According to PBE0-1/3, Ca₂BeN₂ (space group #139) has a calculated electronic band gap of 3.3 eV.